First-principles data

According to PET-MAD-S 1.6+D3(BJ) (machine-learned potential), La3CuSnSe7 [P6_3, #173] (uniaxial strain ∥ [11-20]: -3%) (remark: doubtful; without LO-TO splitting) has a top optical phonon of 251 cm-1.

According to GGA-PBEsol, Lu4SnC2As [P-6m2] (remark: without LO-TO splitting) has a top optical phonon of 514 cm-1.